Calculations on an Al atom (in C4H10AlO; bonded to O and C, and to Ge of the surface) of the adsorbed product of the step Ge-H* + AlMe2(OiPr) → Ge-AlMe(OiPr)* + CH4 on Ge(100)-(2×1), with one H on each dimer atom (coverage 0.78 per nm²) with r2SCAN ΔSCF on r2SCAN+rVV10 geometries (remark: not checked against measurements; the product may have lower forms) yield a ΔBE(Al 2p3/2) vs. Al bonded to O and 2 C in AlMe2(OiPr) gas of -1.31 eV, an initial-state part of the Al 2p3/2 shift (relative to Al bonded to O and 2 C in gaseous AlMe2(OiPr)) of 0.94 eV and a final-state relaxation contribution to the Al 2p3/2 core-level shift, referenced to Al bonded to O and 2 C in the free AlMe2(OiPr) molecule of -2.25 eV.
Calculations on rupture of the B-O bond in the BSG cluster model B(OH)F-OSi(OH)3 by HF with H3PO4 (aq) (3 further explicit waters, etchant at 1 mol/L, its parts already together, associative path) with LC-ωPBE-D3(BJ)/SMD//B3LYP-D4 (remark: this method missed its lab check; no saddle was found, so a constrained structure stands in for it) yield a free-energy change from the separated reactants to the third transition state at 25 °C (breaking of the B-O bond and transfer of 2 H) of 32.1 kJ mol⁻¹.
With rev-vdW-DF2, we obtain for the reaction Ru(cymene)(chd)* → Ru(cymene)* + chd* on Ru(10-15) precovered with 5.9 CO per nm² (1.69 nm² cell, chd: 1,3-cyclohexadiene, cymene: p-cymene) (remark: this method missed its lab check on clean surfaces' barriers; any barrier to entering the layer is left out) an E_a,app (from the gas-phase reactant) of -3.76 eV.
Calculations on the reaction SiH4* → SiH3* + H* on Mo(321) precovered with 7.2 Cl per nm² (1.11 nm² cell) with RPBE//rev-vdW-DF2 (remark: an adsorbed state may be short-lived; it may split as it lands; the reactant is unbound in this method, so this means little) yield a transition-state energy relative to the adsorbed reactant of 0.02 eV.
Calculations on R3m InGaZnO4 with Nb substituted for 6.25% of the In atoms (7.7×10²⁰ cm⁻³) (crystal with Ga and Zn in separate layers, periodic array of neutral dopants, at the undoped r2SCAN lattice, site symmetry 3m, no spin-orbit coupling) with TASK on r2SCAN geometries (remark: not checked against measurements; another form is close in energy, and other methods may prefer it; dopant states pin the Fermi level, so the carrier count is an estimate) yield a Fermi level relative to the conduction band minimum in the rigid-band model of the undoped host with the same number of electrons of 0.824 eV and a N(E_F) of the undoped host with rigid bands filled to the same electron concentration of 1.4e+21 per eV per cm³.
With LAK + defect scattering theory, we obtain for interstitial N (N_i) in Cu2Al3 in P-3m1, No. 164 (having pushed one Cu off its site) (remark: not checked against measurements; less reliable, as a host atom has left its site) a Δρ_0,avg/c in the dilute limit of 32.6 μΩ cm per at.%.
Calculations on the gas-phase abstraction Ru(PhEt)(chd) + F → Ru(cyclo[CH2CHCHCHCHCH])(PhEt) + HF (PhEt: ethylbenzene, chd: 1,3-cyclohexadiene) with PBE0-D3(BJ)//ωB97X-D3(BJ) (remark: the same calculation in ωB97M-V missed its lab check on transition metals' reaction enthalpies) yield a heat of reaction ΔH at 298 K of -200.5 kJ mol⁻¹.
With r²SCAN, we obtain for the H-Te pair (H_i–Te_P) in gallium monophosphide (GaP) (charge 0, C3v symmetry, local vibrational mode: the highest of 2, mainly a stretch of Ga-H) (remark: the cell may be too small) a KE(defect H)/KE(mode) of 0.99 and an angle of the mode eigenvector to a ⟨111⟩ axis at the defect's hydrogen atom of 0 deg.
With r²SCAN, we obtain for the H-La pair (H_i–La_Hf) in monoclinic hafnium(IV) oxide in P21/c, No. 14 (in its lowest form at each charge) (remark: not checked against measurements) a minimum principal component of the elastic dipole tensor for q = 0 (positive = expansive) of 12.6 eV, a median of the three elastic dipole tensor eigenvalues for the defect with charge 0 (positive when the crystal tends to expand) of 22.5 eV and a largest eigenvalue of the defect force-dipole tensor at charge 0 (positive when the defect expands the lattice) of 24.1 eV.
Calculations on gaseous CdCl2 (name: cadmium dichloride) with binary-encounter-Bethe (BEB) theory on G0W0 levels//ωB97X-D3(BJ) (remark: not checked against measurements) yield a total electron-impact ionization cross section Q_ion(100 eV) of 10.8 Å², a total electron-impact ionization cross section Q_ion(200 eV) of 8.68 Å², a total electron-impact ionization cross section Q_ion(500 eV) of 5.20 Å² and a total electron-impact ionization cross section Q_ion(1000 eV) of 3.19 Å².
Calculations on an O atom (bonded to 4 Zn; 3.29 Å from the defect) at interstitial H (charge -1; as a hydroxyl; nearest metals Zn at 2.5 Å, Zn at 2.5 Å, Zn at 2.5 Å, Zn at 2.8 Å and Ga at 3.2 Å) in amorphous In-Ga-Zn oxide (In:Ga:Zn = 1:1:4) with r²SCAN (remark: not checked against measurements; a learned potential made the glass; it may ionize in a larger cell; metals trap two of the electrons, and in HSE06 such forms are almost never as stable as charge +1; without the cell's charged background, about 0.2 eV higher per unit of positive charge; with the core hole its sign may differ) yield an initial-state ΔBE(O 1s) vs. the O mean in the defect-free film of 0.13 eV and a defect-induced initial-state shift in the O 1s binding energy of the same atom of 0.13 eV.
With TASK on r2SCAN+rVV10 geometries, we obtain for an MFM capacitor at V = 0 (film: Pca21 Hf0.5Zr0.5O2 (001), both electrodes: W (110)) (8 cation planes thick, ordered alloy, bcc W strained to fit the film, abrupt single-domain model, polarization counted from cubic fluorite, with 1 O added for each outermost cation at its top interface, polarized toward the top interface) (remark: not checked against measurements) a change in electron barrier height at the top interface relative to the stoichiometric interface of -0.65 eV.